DFT results

Ga4Se3S (P3m1), neutral Se-on-S antisite, 32-atom cell by PBE+D3(BJ) → mean outward shift of the defect site's first shell of neighbours 0.037 Å, largest shift of a host atom 0.037 Å
GaAlP2 (R3m), neutral Ga-site vacancy, supercell of 28 atoms by PBEsol → mean outward shift of the defect site's first shell of neighbours -0.156 Å, largest shift of a host atom 0.167 Å